DFT results

When As at the S position (As_S) in a sheet of TiSSe (1 out of 12) is calculated with DFT-LDA, the calculated E_LUMO − E_HOMO is 0.000 eV.
When Sb at the Cd position (Sb_Cd) (site 1 of 2) in monoclinic Cd2Zn5S7 (Cm, No. 8) (1 out of 4) is calculated with HSE06 hybrid DFT, the calculated E_LUMO − E_HOMO is 1.199 eV, the net μ_spin per cell is 1 μB and the largest single-site spin moment (m_max) is 0.333 μB.
When a neutral F interstitial in KBa2O6I (R-3) (30-atom cell) is calculated with HSE06 hybrid DFT, the calculated E_LUMO − E_HOMO is 2.640 eV, the net μ_spin per cell is 1 μB and the largest single-site spin moment (m_max) is 0.508 μB.
We ran MGGAC on Sb substituting for Si in Ag4SiO4 (P42/n) (1 in 4) and found that its calculated E_LUMO − E_HOMO is 0.000 eV.